First-principles data

| formula | space group | case | functional | remark | result |
|---|---|---|---|---|---|
| B-type scandia | - | aluminum substituting for scandium (Al_Sc), atomic position 4i: 0.47, 0, 0.18 | r2SCAN with HSE06 band edges | - | zero phonon line (electron capture at charge +1) 4.56 eV; relaxation energy (electron capture at charge +1) 1.30 eV; mean phonon energy (electron capture at charge +1) 55 meV; lower bound on the Huang Rhys factor (electron capture at charge +1) 23.9; classical barrier to nonradiative capture (electron capture at charge +1) 2.03 eV; emission peak if radiative (electron capture at charge +1) 3.25 eV |
| ReO3-type scandium trifluoride | - | fluorine interstitial (F_i) | r2SCAN with HSE06 band edges | - | zero phonon line (electron capture at charge 0) 6.36 eV; relaxation energy (electron capture at charge 0) 3.04 eV; mean phonon energy (electron capture at charge 0) 61 meV; lower bound on the Huang Rhys factor (electron capture at charge 0) 49.8; classical barrier to nonradiative capture (electron capture at charge 0) 0.91 eV; emission peak if radiative (electron capture at charge 0) 3.32 eV |
| Ca4(CN2)N2 | Pnma | Ca vacancy, site 4c at 0.38 0.25 0.88 | r2SCAN with HSE06 band edges | - | zero phonon line (electron capture at charge -1) 1.48 eV; relaxation energy (electron capture at charge -1) 0.50 eV; mean phonon energy (electron capture at charge -1) 52 meV; lower bound on the Huang Rhys factor (electron capture at charge -1) 9.7; classical barrier to nonradiative capture (electron capture at charge -1) 0.47 eV; emission peak if radiative (electron capture at charge -1) 0.97 eV |
| caesium sulfate (Cs2SO4) | No. 62 | calcium substituting for cesium (Ca_Cs), 4c lattice site at (0.33, 0.25, 0.91) in reduced coordinates | r2SCAN with HSE06 band edges | further charges may be stable | zero phonon line (hole capture at charge 0) 5.22 eV; relaxation energy (hole capture at charge 0) 3.86 eV; mean phonon energy (hole capture at charge 0) 46 meV; lower bound on the Huang Rhys factor (hole capture at charge 0) 84.3; classical barrier to nonradiative capture (hole capture at charge 0) 0.12 eV; emission peak if radiative (hole capture at charge 0) 1.35 eV |
| β-dipotassium carbonate | - | oxygen interstitial (O_i) | r2SCAN with HSE06 band edges | - | zero phonon line (hole capture at charge -2) 3.35 eV; relaxation energy (hole capture at charge -2) 1.17 eV; mean phonon energy (hole capture at charge -2) 54 meV; lower bound on the Huang Rhys factor (hole capture at charge -2) 21.5; classical barrier to nonradiative capture (hole capture at charge -2) 1.01 eV; emission peak if radiative (hole capture at charge -2) 2.17 eV |
| Zn4(P2S6)3 | No. 12 | bromine substituting for sulfur (Br_S), Wyckoff 8j, x = 0.08, y = 0.35, z = 0.34 | r2SCAN+rVV10 with HSE06 band edges | - | zero phonon line (hole capture at charge 0) 1.45 eV; relaxation energy (hole capture at charge 0) 0.88 eV; mean phonon energy (hole capture at charge 0) 22 meV; lower bound on the Huang Rhys factor (hole capture at charge 0) 40.1; classical barrier to nonradiative capture (hole capture at charge 0) 0.09 eV; emission peak if radiative (hole capture at charge 0) 0.57 eV |
| barium tetragermanate (BaGe4O9) | No. 150 | arsenic substituting for germanium (As_Ge), Wyckoff site 6g, x = 0.15, y = 0.66, z = 0.59 | r2SCAN with HSE06 band edges | The perfect crystal gains by a distortion that a defect or a carrier set off in another calculation, so it is probably unstable at 0 K, and these numbers are for the undistorted form | zero phonon line (hole capture at charge -1) 3.28 eV; relaxation energy (hole capture at charge -1) 1.58 eV; mean phonon energy (hole capture at charge -1) 53 meV; lower bound on the Huang Rhys factor (hole capture at charge -1) 29.9; classical barrier to nonradiative capture (hole capture at charge -1) 0.46 eV; emission peak if radiative (hole capture at charge -1) 1.70 eV |
| Mg3SeS2 | No. 71 | sulfur interstitial (S_i) | r2SCAN with HSE06 band edges | - | zero phonon line (electron capture at charge +1) 2.60 eV; relaxation energy (electron capture at charge +1) 0.61 eV; emission peak if radiative (electron capture at charge +1) 1.98 eV; emission width at 300 K (electron capture at charge +1) 0.45 eV |
| KNaNdTaO5 | P4/nmm | K vacancy | r2SCAN with HSE06 band edges | further charges may be stable | zero phonon line (electron capture at charge 0) 3.82 eV; relaxation energy (electron capture at charge 0) 1.81 eV; mean phonon energy (electron capture at charge 0) 48 meV; lower bound on the Huang Rhys factor (electron capture at charge 0) 37.8; classical barrier to nonradiative capture (electron capture at charge 0) 0.56 eV; emission peak if radiative (electron capture at charge 0) 2.01 eV |
| tetragonal Sr2ZnMoO6 | - | oxygen-site vacancy (V_O), site multiplicity 8, Wyckoff letter h, frac. coords 0.22 0.3 0 | r2SCAN with HSE06 band edges | further charges may be stable | zero phonon line (hole capture at charge +1) 2.75 eV; relaxation energy (hole capture at charge +1) 0.88 eV; mean phonon energy (hole capture at charge +1) 69 meV; classical barrier to nonradiative capture (hole capture at charge +1) 1.00 eV; emission peak if radiative (hole capture at charge +1) 1.87 eV; emission width at 300 K (hole capture at charge +1) 0.62 eV |
| columbite-type magnesium niobate | - | magnesium-on-niobium antisite (Mg_Nb) | HSE06 | - | zero phonon line (hole capture at charge -3) 2.69 eV; relaxation energy (hole capture at charge -3) 2.07 eV; mean phonon energy (hole capture at charge -3) 35 meV; lower bound on the Huang Rhys factor (hole capture at charge -3) 59.4; classical barrier to nonradiative capture (hole capture at charge -3) 0.05 eV |
| Rb2Pd3Se4 | No. 70 | fluorine substituting for selenium (F_Se) | r2SCAN+rVV10 with HSE06 band edges | - | zero phonon line (electron capture at charge +1) 0.92 eV; relaxation energy (electron capture at charge +1) 0.28 eV; mean phonon energy (electron capture at charge +1) 12 meV; lower bound on the Huang Rhys factor (electron capture at charge +1) 22.8; classical barrier to nonradiative capture (electron capture at charge +1) 0.38 eV; emission peak if radiative (electron capture at charge +1) 0.65 eV |